Computed values

Crystal & Space group & Case & Functional & Remark & Result \\
\hline
reaction Me-amd* → CH3NC(CH3)NCH2* + H* on Ni/Si-terminated NiSi(010) (axes b < a < c) & - & Me-amd: N,N'-dimethylacetamidinate & harmonic transition-state theory on optB88-vdW//rev-vdW-DF2 & the same calculation in rev-vdW-DF2 missed its lab check on barriers; the barrier may be too low, as DFT didn't follow the whole path & base-10 logarithm of the forward reaction rate constant in s⁻¹ at 200 °C 1.5; base-10 logarithm of the forward reaction rate constant in s⁻¹ at 300 °C 3.4; base-10 logarithm of the forward reaction rate constant in s⁻¹ at 400 °C 4.8; log10 kb (s⁻¹ per site, unit coverages) at 300 °C -0.1 \\
ordered Hf₀.₅Zr₀.₅O₂ & No. 7 & defect pair of a titanium substitutional on hafnium and a fluorine substitutional on oxygen, polar orthorhombic phase, Hf and Zr in alternate (001) planes, charge -1, spin 1, on the O site with 2 Hf and 1 Zr at a mean 2.11 Å, about C1 symmetry, nucleus: Hf with 7 O at 2.06 to 2.22 Å, 3.38 Å from the atom with the most spin & PBEsol on HSE06 geometries & hardly checked against measurements for such a metal; the isotropic part lacks core polarization & ¹⁷⁷Hf Fermi contact hyperfine interaction 8.02 MHz; ¹⁷⁷Hf anisotropic hyperfine parameter b (A∥ = a + 2b) -0.26 MHz \\